{"compound": "gas-phase dissociation OsCp2 → OsCp + Cp", "method": "r2SCAN-D4//ωB97X-D3(BJ)", "remark": "not checked against measurements; a structure keeps a stray imaginary mode", "BDE(0 K) [eV]": 6.49}
{"compound": "gas-phase dissociation SiPh(OMe) → Si(OMe) + Ph", "method": "PBE0-D3(BJ)//ωB97X-D3(BJ)", "remark": "not checked against measurements", "BDE(0 K) [eV]": 3.58}
{"compound": "gas-phase dissociation tBu-dad → (CH3)3CNCHCHN + tBu", "system": "parent molecule: 1,4-di-tert-butyl-1,4-diazabutadiene", "method": "r2SCAN-D4//ωB97X-D3(BJ)", "remark": "not checked against measurements", "BDE(0 K) [eV]": 2.79}
{"compound": "unimolecular decomposition of BCl2(OH)(g) to BCl(OH)(g) and Cl(g)", "method": "r2SCAN-D4//ωB97X-D3(BJ)", "remark": "not checked against measurements", "BDE(0 K) [eV]": 5.01}
{"compound": "gas-phase dissociation Co(allyl)(CO)3 → Co(allyl)(CO)2 + CO", "method": "ωB97M-V//ωB97X-D3(BJ)", "remark": "not checked against measurements", "BDE(0 K) [eV]": 0.87}
{"compound": "the gas-phase dissociation SiMe3(CF3) → SiMe3 + CF3", "method": "r2SCAN-D4//ωB97X-D3(BJ)", "remark": "not checked against measurements", "BDE(0 K) [eV]": 3.70}
{"compound": "Te–O bond in gas-phase TeO", "method": "CCSD(T)//ωB97X-D3(BJ)", "remark": "not checked against measurements", "BDE(0 K) [eV]": 3.68}
{"compound": "the gas-phase dissociation Ti(O)H → TiH + O", "method": "ωB97M-V//ωB97X-D3(BJ)", "remark": "not checked against measurements; unsure, as CCSD(T) disagrees", "BDE(0 K) [eV]": 6.90}